Computed values

dried a-SiO2 with strained, exposed Si sites and 1.4 free OH/nm², aniline adsorbed, 1.45 nm² cell, gas at 10 Pa / transition-state theory on HSE06-D3(BJ)//r²SCAN+rVV10 (remark: not checked against measurements; one patch of a glass that a learned potential made; the slab has a lower form) / log10 of the equilibrium fractional coverage by the intact molecule, ignoring reactions (250 °C) 0.0
the gas-phase dissociative electron attachment e⁻ + GaCpMe → GaMe + Cp⁻ / ωB97M-V//ωB97X-D3(BJ) (remark: not checked against measurements) / thermochemical threshold energy at 0 K -0.61 eV
CoAl (space group Pm-3m), interstitial B, most stable site, B next to 2 Co and 4 Al, B taken from α-rhombohedral B / r²SCAN+rVV10 on rescaled r²SCAN geometries (remark: not checked against measurements; run without spin, though r2SCAN would give the crystal moments) / solution energy (without zero-point energy) 3.49 eV
gas-phase reaction e + SiBr3 → SiBr2 + Br⁺ + 2e / CCSD(T)//ωB97X-D3(BJ) (remark: not checked against measurements) / thermochemical threshold energy at 0 K 13.78 eV
amorphous SiBCN containing 8 atomic percent hydrogen (modeled as Si28B24N54C8H10), reaction Si-N + H2 → Si-H + H-N of one molecule with one Si-N bond, at one 1.97 Å bond picked for a low transition state, with the attacked Si bonded to 4 N, and the leaving N to 1 B and 3 Si at angles of 82°, 106° and 126° to the bond / r²SCAN+rVV10 (remark: this method missed its lab check on reaction energies; the glass is a bond-switching model; this glass's gap and easiest reactions may be those of defects) / reaction energy (from the free gas and the empty glass, negative if favourable) -0.05 eV
4H-SiC (space group P63mc), interstitial Si, net spin 1 μB at charge +3 and 0 μB at charge +2 / HSE06 + one-dimensional multiphonon theory (remark: one charge is never the lowest (negative U); other routes probably dominate; the repulsion is overstated; such values missed their lab check badly, and real capture can be far faster) / direct multiphonon capture cross-section at 300 K (hole capture at charge +2) 7.5e-24 cm² / direct multiphonon capture cross-section at 450 K (hole capture at charge +2) 4.4e-23 cm² / direct multiphonon capture coefficient at 300 K (hole capture at charge +2) 6.8e-17 cm³/s / activation energy of the capture cross-section near 300 K (hole capture at charge +2) 0.12 eV
a-InGaZnO4 (cooling rate 3 K/ps), O atom (bonded to 3 In and 1 Zn at 1.96 to 2.36 Å), defect-free, quenched sample 4 / LAK on r²SCAN geometries (remark: such values missed their lab check; a learned potential made the glass) / quadrupole coupling C_Q of ¹⁷O -2.18 MHz
a-In-Zn-O (cation ratio In:Zn = 1:3), In atom (bonded to 5 O; to 6 O without the defect; 2.57 Å from the defect) at interstitial H (charge -1; as a hydroxyl; nearest metals Zn at 2.2 Å, In at 2.4 Å, Zn at 2.5 Å, In at 2.6 Å and Zn at 2.6 Å) / DFT (r2SCAN) (remark: not checked against measurements; a learned potential made the glass; it may ionize in a larger cell; metals trap two of the electrons, and in HSE06 such forms are almost never as stable as charge +1; includes a lasting rearrangement of the glass; without the cell's charged background, about 0.2 eV higher per unit of positive charge; with the core hole its sign may differ) / initial-state In 1s binding-energy shift (relative to its element's mean in the defect-free film) 0.23 eV / initial-state In 1s binding-energy shift (relative to the same atom without the defect) 0.12 eV
amorphous WO3 with 4.1 OH per nm² (a model of tungsten's native oxide), carrying the product of Mo(CO)6 → Mo(CO)5* + CO, reaction Mo(CO)5* + H2 → Mo(CO)4(H2)* + CO, 1.46 nm² cell / rev-vdW-DF2//r²SCAN+rVV10 (remark: not checked against measurements; one patch of a glass that a learned potential made; the precursor's own reaction is doubtful; the reference surface relaxed to a lower form) / reaction energy (from the separated reactants to the adsorbed products) 0.82 eV / reaction energy (from the separated reactants to the separated products) 1.02 eV / desorption energy of the gaseous product 0.20 eV
gas-phase reaction Ir(allyl)(C2H4)2 + NH3 → Ir(NH2)(C2H4)2 + propene / PBE0-D3(BJ) / magnitude of the transition state's imaginary frequency 1594 cm-1 / N-H distance in the transition state (breaking bond) 1.412 Å / Ir-C distance in the transition state (breaking bond) 2.367 Å / C-H distance in the transition state (forming bond) 1.386 Å / Ir-N distance in the transition state (forming bond) 2.087 Å
gaseous SH, name: sulfanyl radical / ωB97M-V//ωB97X-D3(BJ) / change in the cation's energy on relaxing from the neutral's geometry -0.01 eV / change in the anion's energy on relaxing from the neutral's geometry 0.00 eV
Ru (0001), bare, reaction MoO2Cl2 → MoOCl2* + O* at a full inhibitor layer of 3-hexyne (bound by hexyne → C6H9* + ½ H2; 3.2 per nm²), less one molecule per cell,, 1.57 nm² cell / r²SCAN+rVV10 (remark: not checked against measurements) / reaction energy (from the separated reactants to the adsorbed products) -1.56 eV
CHCHC(O)CHCHC* + O* -> CCHCHC(O)CHC* + OH* on Mo (110) / harmonic transition-state theory on rev-vdW-DF2 (remark: this method missed its lab check on barriers) / log10 of the forward rate constant in s⁻¹ (200 °C, per site at unit coverages) -2.9 / log10 of the forward rate constant in s⁻¹ (300 °C, per site at unit coverages) -0.1 / log10 of the forward rate constant in s⁻¹ (400 °C, per site at unit coverages) 1.8 / log10 of the backward rate constant in s⁻¹ (300 °C, per site at unit coverages) 7.7
the product complex of the gas-phase protolysis SiCl(CH3)3 + N2H4 → Si(CH3)3(NHNH2) + HCl, singlet / ωB97X-D3(BJ) / Si-Cl distance (bond that the reaction breaks) 3.71 Å / Si-Cl Mayer bond order (bond that the reaction breaks) 0.05 / H-N distance (bond that the reaction breaks) 1.15 Å / H-N Mayer bond order (bond that the reaction breaks) 0.61 / Si-N distance (bond that the reaction forms) 1.83 Å / Si-N Mayer bond order (bond that the reaction forms) 0.91
bare W(110), reaction Ru(chd)(CO)3 → Ru(chd)(CO)2* + CO* (Ru(chd)(CO)3 = tricarbonyl(1,3-cyclohexadiene)ruthenium), 1.13 nm² cell / RPBE//r²SCAN+rVV10 (remark: r2SCAN+rVV10 missed its lab check on barriers) / activation barrier (from the adsorbed state) 0.36 eV / transition-state energy (relative to the separated reactants) -2.02 eV
a-In-Ga-O (cation ratio In:Ga = 1:2), O atom (bonded to 1 In and 2 Ga; 2.94 Å from the defect) at an O vacancy (charge +2; the missing O was bonded to 2 In and 2 Ga; nearest metals In at 2.1 Å, Ga at 2.4 Å, Ga at 2.5 Å, In at 2.5 Å and Ga at 3.6 Å) / DFT (r2SCAN) (remark: such values missed their lab check; a learned potential made the glass) / quadrupole coupling C_Q of ¹⁷O 5.40 MHz / field-gradient asymmetry η 0.67